DFT results

Crystal  Space group  Theory  Modulus of elasticity in shear [GPa]  Young's modulus E [GPa]
cubic ordered Mg0.25Cd0.75S  Pm-3m  r²SCAN+rVV10  43  111